First-principles data

1. SnMg2SiN4 (I-42m, no. 121), uniaxial strain ε = -3% along [100]: r2SCANh calculated energy band gap 2.59 eV
2. NiAuAgIn2 (P3m1): LDA density of electronic states g(E) within roughly 0.2 eV on either side of the Fermi level 0.459 states/eV per atom
3. Zn3CdO4 (P-4m2, no. 115): r2SCAN atomic volume 12.8 Å³/atom
4. Ca2TeF2 (I4/mmm, no. 139): PET-MAD-S 1.6 (machine-learned potential) formation energy from the elements -3.32 eV per atom
5. YInCu2O4 (R-3m), 1 + 1 superlattice: SG4 (remark: doubtful) reciprocal of the direction-averaged inverse hole effective mass 4.152 mₑ
6. Pt3Ge (I4/mcm, no. 140): r2SCAN+SOC density of electronic states g(E) within roughly 0.4 eV on either side of the Fermi level 0.351 states/eV per atom
7. GeSn3O8 (Pmmm): PET-OMAD-S (machine-learned potential) atomic volume 11.5 Å³/atom
8. CdNaCsS2 (I-4m2, no. 119): LDA CBM effective mass 0.23 mₑ
9. Hg3Cd4MgS8 (P3m1, no. 156): N12 atomic volume 24.8 Å³/atom
10. GeAs2STe3 (R3m, no. 160), in the GeSb2STe3 lattice: rVV10 calculated energy band gap 0.00 eV
11. Zn10PdCo (C2/m, no. 12): LDA atomic volume 12.5 Å³/atom
12. AlMnF5 (Immm, no. 71), +1.6% (100) biaxial strain: r2SCAN calculated energy band gap 3.91 eV
13. SbAsO4 (I41/a): LDA formation energy from the elements -1.35 eV per atom
14. bismuth oxyselenide (I4/mmm, no. 139), +2% (100) biaxial strain: HSE06 calculated energy band gap 0.94 eV
15. Zr6AuP2 (P-62m): PET-OMat-S (machine-learned potential) incompressibility 126 GPa
16. BiCdBaF (P4/nmm, no. 129): AK13 reciprocal of the direction-averaged inverse hole effective mass 0.472 mₑ